First-principles data

compound; symmetry; case; functional; remark; result
non-crystalline In–Ga–Zn oxide with [In]:[Ga]:[Zn] = 1:1:2; -; "O atom (neighbours Ga at 1.84 Å (which has 4 O), Zn at 2.01 Å (3 O), Zn at 2.10 Å (4 O), In at 2.21 Å (6 O); 3.74 Å from the defect) at an O vacancy (charge +2; the missing O was bonded to 3 In and 1 Zn; nearest metals In at 2.1 Å, In at 2.2 Å, Zn at 2.4 Å, In at 2.8 Å and Zn at 3.5 Å)"; LAK ΔSCF on r2SCAN geometries; "not checked against measurements; a learned potential made the glass; includes a lasting rearrangement of the glass; without the cell's charged background, about 0.2 eV higher per unit of positive charge"; core-level O 1s binding-energy shift (relative to its element's mean in the defect-free film) -0.04 eV
CH3CHCH* dissociation to CH2CHCH* + H* on the NiSi(111) surface exposing both Ni and Si; -; -; r2SCAN+rVV10//rev-vdW-DF2; not checked against measurements; reaction energy (each species adsorbed separately) 0.01 eV
an adlayer of atomic Zn on Ir(111); -; 1.03 nm² cell; RPBE//rev-vdW-DF2; not checked against measurements; "mean adsorption energy per adsorbate (negative if bound) (1.0 per nm²) -1.26 eV; mean adsorption energy per adsorbate (negative if bound) (15.5 per nm²) -1.45 eV; mean adsorption energy per adsorbate (negative if bound) (18.4 per nm²) -1.14 eV"
gaseous TeHMe; -; name: hydrido(methyl)tellurium; ωB97M-V//ωB97X-D3(BJ); -; "Te 5p share of the orbital emptied by vertical ionization 97 %; root-mean-square radius of the orbital emptied by vertical ionization 1.6 Å"
a-In-Zn-O (cation ratio In:Zn = 1:1); -; O atom (bonded to 2 In and 2 Zn at 1.94 to 2.24 Å), defect-free, quenched sample 1; LAK on r2SCAN geometries; "such values missed their lab check; a learned potential made the glass"; quadrupole coupling C_Q of ¹⁷O 1.73 MHz
SiCl2CH3 adsorbed on the Ni (111) facet; -; -; RPBE//rev-vdW-DF2; the same calculation in rev-vdW-DF2 missed its lab check; formation energy (against CH4(g), SiH4(g), HCl(g) and H2(g)) -1.45 eV
step c-[CH2CH2CH2CH2CH2](ad) → c-[CH2CH2CH2CH2CH](ad) + H(ad) on the Si-terminated (112) facet of tetragonal-phase MoSi2; -; -; RPBE//rev-vdW-DF2; not checked against measurements; reaction energy (each species adsorbed separately) -0.66 eV
interstitial hydrogen in amorphous indium gallium zinc oxide (In:Ga:Zn = 1:2:1); -; -; HSE06 (relaxed in HSE06); "a learned potential made the glass; not checked against measurements; the RPA puts such levels lower in energy"; "standard deviation over samples of the transition level (+1/-1, between each charge's most stable site, counting only the hydride at -1) 0.19 eV; standard deviation over samples of the transition level (+1/-1, between each charge's most stable site) 0.23 eV"
dried amorphous SiO2, with strained, exposed Si and 1.4 free OH per nm²; -; "B atom (in BF2; bonded to 2 F, and to O of the surface) of reacted BF3 (split into BF2 (on O) and F (on Si)), coverage 0.69 per nm²"; HSE06 ΔSCF on r2SCAN+rVV10 geometries; "not checked against measurements; one small patch, and a learned potential made the glass; the surface is metastable, as it has a lower form; other products may be lower"; core-level B 1s binding-energy shift (relative to B bonded to 3 F in gaseous BF3) -1.95 eV
non-crystalline In–Ga–Zn oxide with [In]:[Ga]:[Zn] = 1:3:6; -; "O atom (bonded to 2 Ga and 1 Zn; 3.29 Å from the defect) at interstitial H (charge +1; as a hydroxyl; nearest metals Ga at 2.4 Å, Zn at 2.6 Å, Zn at 2.7 Å, Zn at 2.8 Å and Ga at 3.2 Å)"; LAK on r2SCAN geometries; "such values missed their lab check; a learned potential made the glass"; quadrupole coupling C_Q of ¹⁷O 4.59 MHz
P occupying Ni sites at a symmetric tilt boundary in CsCl-type NiAl (Σ = 5, boundary plane (210), tilt axis [001]); -; 2.73 solute atoms per nm²; LAK + Landauer transport; "the same calculation in r2SCAN missed its lab check on pure metals' clean boundaries; may not be converged"; "specific resistance added to the clean boundary's 0.404 fΩ m²; specific resistance 1.25 fΩ m²; mean electron reflection probability 56.0 %; Landauer conductance per area 0.4461 ×10¹⁵ S/m²"
B19 MoRh; Pmma, No. 51; r2SCAN structure, axes b < a < c; r2SCAN + Boltzmann transport with a constant relaxation time; "this method missed its lab check on Hall coefficients for a constant mean free path; the lattice has imaginary phonons at 295 K in one or more functionals"; "ordinary weak-field Hall coefficient at 295 K (negative if electron-like) (field along a) 1.79 ×10⁻¹⁰ m³/C; ordinary weak-field Hall coefficient at 295 K (negative if electron-like) (field along b) 2.47 ×10⁻¹⁰ m³/C; ordinary weak-field Hall coefficient at 295 K (negative if electron-like) (field along c) 0.918 ×10⁻¹⁰ m³/C; ordinary weak-field Hall coefficient at 295 K (negative if electron-like) (averaged over directions) 1.73 ×10⁻¹⁰ m³/C"
dissociation of adsorbed SiHOC(CH3)(CHC(CH3)(O)) into acac* and SiH* on Ru(10-15); -; acac: acetylacetonate; harmonic transition-state theory on rev-vdW-DF2; "this method missed its lab check on barriers; the saddle has no imaginary mode on a rigid slab; a lower path, on which other bonds change too, may exist; the barrier may be far too high, as the path may not begin at the reactant's lowest pose; the saddle is mainly another motion than the bond's breaking"; log10 of the backward rate constant in s⁻¹ (300 °C, per site at unit coverages) -3.0
outward diffusion of O at the Si-terminated MnP-type RhSi(011) surface; -; axes b < a < c, 1.3 O atoms/nm², from its most stable site up to 2.15 Å deep to that on the surface; r2SCAN+rVV10 + harmonic transition-state theory on rescaled rev-vdW-DF2 geometries and vibrations; not checked against measurements; "log10 of the rate constant in s⁻¹ (200 °C) 3.3; log10 of the rate constant in s⁻¹ (300 °C) 5.0; log10 of the rate constant in s⁻¹ (400 °C) 6.2"
Si(100)-(2×1), with one OH and one H on each dimer, and every OH on the same side of the row; -; "N atom (in C8H25N4Zr; bonded to 2 C and Zr; one of 3 alike) of reacted Zr(NMe2)4 (turned into C8H25N4Zr (with H from the slab, on O)), coverage 0.85 per nm²"; HSE06 ΔSCF on r2SCAN+rVV10 geometries; "not checked against measurements; other products may be lower"; core-level N 1s binding-energy shift (relative to N bonded to 2 C and Zr in gaseous Zr(NMe2)4) -0.46 eV
low-density a-InGaZnO4 (ρ = 4.75 g/cm³); -; "In atom (bonded to 5 O; 2.63 Å from the defect) at interstitial H (charge +1; as a hydroxyl; nearest metals In at 2.6 Å, In at 2.6 Å, Ga at 2.8 Å, Zn at 3.4 Å and In at 3.5 Å)"; HSE06 on r2SCAN geometries; "such values missed their lab check, which had only other elements; a learned potential made the glass; the sign means little, as η is near 1"; quadrupole coupling C_Q of ¹¹⁵In -150 MHz
a-Ga-Zn-O (cation ratio Ga:Zn = 5:1); -; "Ga atom (neighbours O at 1.82, 1.84, 1.86 and 1.97 Å; nearest metal Ga at 3.08 Å; 4.47 Å from the defect) at an O vacancy holding one H (charge 0; as H on metal; the missing O was bonded to 3 Ga; nearest metals Ga at 1.8 Å, Ga at 2.0 Å, Ga at 2.1 Å, Ga at 3.2 Å and Ga at 3.4 Å)"; HSE06 on r2SCAN geometries; "not checked against measurements; a learned potential made the glass; it may ionize in a larger cell; this method's Ga and In couplings were 30 to 70% too small in two measured radicals; the isotropic part lacks core polarization; this form is never the stable one in HSE06"; "isotropic ⁶⁹Ga hyperfine coupling 193 MHz; principal ⁶⁹Ga hyperfine value (smallest in size) 190 MHz; principal ⁶⁹Ga hyperfine value (middle in size) 190 MHz; principal ⁶⁹Ga hyperfine value (largest in size) 200 MHz"
SOCl2 adsorbed on bare TiN(100); -; coverage 0.86 per nm², intact; r2SCAN+rVV10; "this method missed its lab check; partly dissociated, with a bond stretched by over 18%; at best metastable, as a reacted form is lower in r2SCAN+rVV10"; adsorption energy (negative if bound) -4.20 eV
gas-phase conversion of AlF3 to Al(NH2NH)F2 via protonolysis by N2H4 with release of HF; -; -; ωB97M-V//ωB97X-D3(BJ); -; "reaction enthalpy at 298 K 64.0 kJ/mol; Gibbs energy of reaction at 100 °C and 1 bar 67.3 kJ/mol; Gibbs energy of reaction at 200 °C and 1 bar 67.8 kJ/mol; Gibbs energy of reaction at 300 °C and 1 bar 68.1 kJ/mol; Gibbs energy of reaction at 400 °C and 1 bar 68.2 kJ/mol"
one Sn atom on free-standing single-layer 1H-MoS2 with 3 vacant S columns around one ring; -; where it lands, in a periodic sheet of 75 atoms; HSE06+rVV10 on r2SCAN+rVV10 geometries; -; "highest filled level relative to the vacuum (on the atom's side) -6.14 eV; lowest empty level relative to the vacuum (on the atom's side) -4.78 eV"
tetragonal Hf0.5Zr0.5O2:La,Ta (P42/nmc, 3.12% La and 3.12% Ta relative to all cations); -; stress-free, one quasi-random Hf15Zr15LaTaO64 cell; r2SCAN+rVV10; not checked against measurements; "shortest edge of the pseudocubic cell 5.080 Å; middle edge of the pseudocubic cell 5.084 Å; longest edge of the pseudocubic cell 5.211 Å"
diamond-cubic Ge; Fd-3m; interstitial Cu, at the measured lattice, charge +1, atom: Ge with 4 Ge at 2.45 to 2.49 Å and 1 Cu at 2.53 Å, 2.5 Å from the defect; r2SCAN ΔSCF; "such values missed their lab check; one k-point can split like atoms by about 0.3 eV"; "core-level Ge 2p binding-energy shift (relative to the perfect crystal) 0.32 eV; initial-state part of the Ge 2p shift (relative to the perfect crystal) 0.35 eV; final-state (screening) part of the Ge 2p shift (relative to the perfect crystal) -0.03 eV"
clean InP (111)A substrate with the (2×2) surface structure; -; "reaction Zn(C2H5)2(g) → ZnC2H5* + C2H5* (dissociative adsorption; ZnC2H5 goes to the P atom and C2H5 to the In atom) at two bonded surface atoms (bare In and bare P), 1.80 nm² cell"; rev-vdW-DF2//r2SCAN+rVV10; not checked against measurements; "adsorption energy before reaction (negative if bound) -0.56 eV; reaction energy (from the separated reactants to the product) -1.72 eV"
a free-standing (110) film of 12 cation layers cut from tetragonal (P42/nmc) Hf0.5Zr0.5O2; -; indexed on a 3.6 × 3.6 × 5.2 Å cell, Hf and Zr in alternate planes, bare; one-shot HSE06 on r2SCAN+rVV10 orbitals and geometries; "not checked against measurements; it may have no barrier to the lower form; only metastable; the k-mesh can miss a band edge"; "ionisation energy (face with the higher vacuum level) 8.30 eV; ionisation energy (face with the lower vacuum level) 8.10 eV; electron affinity (face with the higher vacuum level) 3.10 eV; electron affinity (face with the lower vacuum level) 2.90 eV; theoretical band gap (counting any surface states) 5.19 eV"
OH-terminated amorphous HfO2 (6.7 OH nm⁻²); -; "(cyclopentadienyl)tris(dimethylamido)hafnium adsorbed on a full inhibitor layer of aniline (bound by aniline + OH* → C6H6N* + H2O; 4.2 per nm²), 1.19 nm² cell"; transition-state theory on ωB97M-V//r2SCAN+rVV10; "not checked against measurements; one patch of a glass that a learned potential made; with estimated vibrations"; "log10 of the rate constant of molecular desorption in s⁻¹ (150 °C) 10.3; log10 of the rate constant of molecular desorption in s⁻¹ (250 °C) 12.0"
gas-phase reaction Fe(CO)4(NCMe) → Fe(CO)3(NCMe) + CO; -; NCMe: acetonitrile; a collision-limit estimate on ωB97M(2)//PBE0-D3(BJ); "not checked against measurements; far from the other functionals; a ground state's spin is unsure"; "log10 of an upper bound on the high-pressure rate constant in s⁻¹ (200 °C) -3.0; log10 of an upper bound on the high-pressure rate constant in s⁻¹ (300 °C) 0.9; log10 of an upper bound on the high-pressure rate constant in s⁻¹ (400 °C) 3.7"
surface decomposition of Mo(CH2CHCHCH)* to Mo* + CH2CHCHCH* over Mo(110); -; -; RPBE//rev-vdW-DF2; this method puts whole depositions too far uphill; reaction energy (each species adsorbed separately) -0.14 eV
TiO2 in its rutile form; -; (101) film at -0.5% biaxial strain, space group P21/c; r2SCAN+rVV10; not checked against measurements; theoretical band gap 2.21 eV
OH-terminated amorphous Al2O3 (7.2 OH nm⁻²); -; "MoOCl4 adsorbed on a full inhibitor layer of butylphosphonic acid (bound by BuPO3H2 + OH* → PC4H10O3* + H2O; 5.4 per nm²), less one molecule per cell,, 1.11 nm² cell"; transition-state theory on r2SCAN+rVV10; "not checked against measurements; one patch of a glass that a learned potential made; the reference layer relaxed to a lower form; the slab has a lower form; with estimated vibrations"; "Arrhenius activation energy of molecular desorption (400 °C) 0.85 eV; log10 of the prefactor of molecular desorption in s⁻¹ (400 °C) 16.6; log10 of the rate constant of molecular desorption in s⁻¹ (250 °C) 8.3; log10 of the rate constant of molecular desorption in s⁻¹ (400 °C) 10.2; log10 of the rate constant of molecular desorption in s⁻¹ (550 °C) 11.4"
gas-phase reaction TiCpMe3 → TiCpMe2 + Me; -; -; a collision-limit estimate on CCSD(T)//PBE0-D3(BJ); not checked against measurements; "log10 of an upper bound on the high-pressure rate constant in s⁻¹ (200 °C) -8.4; log10 of an upper bound on the high-pressure rate constant in s⁻¹ (300 °C) -3.8; log10 of an upper bound on the high-pressure rate constant in s⁻¹ (400 °C) -0.7"
Ti5Si3; P6_3/mcm, No. 193; randomly located titanium vacancy defects (V_Ti), 6.2 per 100 lattice sites, or 10% of the Ti sites; LDA on PBEsol geometries; -; density of states at the Fermi level 0.64 states/(eV atom)
interstitial hydrogen in amorphous indium gallium zinc oxide (In:Ga:Zn = 3:2:1); -; 174-atom sample no. 3; HISS + transition-state theory with r2SCAN prefactors; "a learned potential made the glass; the activation energy is too high, to judge by measurements"; "activation energy of the defect's diffusivity (charge +1, 100 to 400 °C) 1.55 eV; log10 of the diffusivity's Arrhenius prefactor in cm²/s (charge +1, 100 to 400 °C) -0.3"